First-principles data

Q: What does ωB97X-D3(BJ) give for gaseous GeF2Br2⁺ (doublet, cation of: dibromodifluorogermane)?
A: The Ge-F distance (center to ligand) is 1.678 Å, the Ge-Br distance (center to ligand) is 2.288 Å, the Br-Ge-Br angle is 81 degrees, the Br-Ge-F angle is 115 degrees and the F-Ge-F angle is 113 degrees.

Q: What does PBE0-D3(BJ) give for gaseous GeF3Cl?
A: The Ge-F distance (centre to ligand) is 1.693 Å, the Ge-Cl distance (centre to ligand) is 2.082 Å, the intrinsic atomic orbital charge on the central Ge is 1.79 e and the Bader charge on the central Ge is 2.54 e.

Task: estimate the ωB97X-D3(BJ) result for gaseous GeF2(OH)2⁺ (doublet, cation of: difluorodihydroxygermane).
Answer: Ge-F distance (center to ligand) 1.673 Å, shortest Ge-O distance (center to ligand) 1.705 Å, longest Ge-O distance (center to ligand) 1.969 Å, F-Ge-F angle 115 degrees, smallest F-Ge-O angle 100 degrees and largest F-Ge-O angle 122 degrees

Task: estimate the B3LYP-D4/C-PCM result for the second transition state in the aqueous cleavage of the Ge-F bond of Ge(OH)3-F by water (3 further explicit waters, in pure water, associative path; at this point: H transfer).
Answer: Ge-F distance (bond to the leaving group) 1.869 Å and magnitude of the imaginary frequency 529 cm-1